DFT results

Zn3GaCu2 (P-4m2) by PBEsol => theoretical band gap 0.00 eV